Computed values

With DFT-r2SCAN, we obtain for NiHo2B10 (Pbam, no. 55) a ΔHf of -0.57 eV/atom.